Simulation summary

* yttrium scandate (YScO3) [Ibca]: r²SCAN cv at 298 K 0.538 J/(g K)
* Mg(NO3)2·2H2O [P21/c]: r²SCAN+rVV10 cv at 298 K 1.13 J/(g K)
* ZnVO3 [P-1]: r²SCAN+U cv at 298 K 0.571 J/(g K)
* Cs2CaEuBi2 [P-4m2]: r²SCAN+rVV10 cv at 298 K 0.168 J/(g K)
* Bi3SbS6 [P21/m]: r²SCAN+rVV10 cv at 298 K 0.250 J/(g K)
* SrMnSbF [P4/nmm]: r²SCAN cv at 298 K 0.334 J/(g K)
* K2MgMo2O8·2H2O [P-1]: r²SCAN cv at 298 K 0.686 J/(g K)
* PbB4O7 [Pmn21]: r²SCAN cv at 298 K 0.429 J/(g K)
* Y2MnPdO6 [P21/c]: r²SCAN+U cv at 298 K 0.456 J/(g K)
* BaGeB2Se6 [P1]: r²SCAN cv at 298 K 0.309 J/(g K)
* CeHf7O16 [P1]: r²SCAN cv at 298 K 0.279 J/(g K)
* MgMn2S4 [P2/m]: r²SCAN cv at 298 K 0.598 J/(g K)
* AgMg2GaTe4 [I-42m]: r²SCAN+rVV10 cv at 298 K 0.258 J/(g K)
* CaBiGaB2O7 [Cmm2]: r²SCAN cv at 298 K 0.439 J/(g K)
* LiCuF4 [P21/c]: r²SCAN cv at 298 K 0.833 J/(g K)
* Ba2Ge2Se5 [Pnma]: r²SCAN+rVV10 cv at 298 K 0.265 J/(g K)
* KAgO [I4/mmm]: r²SCAN cv at 298 K 0.410 J/(g K)
* La2MgPdO6 [R-3]: r²SCAN cv at 298 K 0.391 J/(g K)
* BaSrAg2Te2F2 [P4mm]: r²SCAN cv at 298 K 0.262 J/(g K)
* ZnPSeS2 [C2/m]: r²SCAN+rVV10 cv at 298 K 0.457 J/(g K)
* MgVO3 [Cmcm]: r²SCAN+U cv at 298 K 0.722 J/(g K)
* Ba4ZrN4 [P-1]: r²SCAN cv at 298 K 0.286 J/(g K)
* ZrSnSeS3 [Pmn21]: r²SCAN+rVV10 cv at 298 K 0.359 J/(g K)
* Sc2TeSe2 [Immm]: r²SCAN+rVV10 cv at 298 K 0.315 J/(g K)
* LiCrBr4 [P2/m]: r²SCAN+U+rVV10 cv at 298 K 0.372 J/(g K)
* NiP2O7 [P21]: r²SCAN+U cv at 298 K 0.660 J/(g K)
* YBiMg2O6 [R3]: r²SCAN cv at 298 K 0.438 J/(g K)
* PtTe2F [C2/m]: r²SCAN+rVV10 cv at 298 K 0.202 J/(g K)
* calcite-type magnesium carbonate: r²SCAN cv at 298 K 0.878 J/(g K)
* wollastonite (calcium metasilicate) [P-1]: r²SCAN cv at 298 K 0.730 J/(g K)
* Y2NiCoO6 [P21/c]: r²SCAN+U cv at 298 K 0.494 J/(g K)
* Ba2HfSe2S2 [I4/mmm]: r²SCAN+rVV10 cv at 298 K 0.246 J/(g K)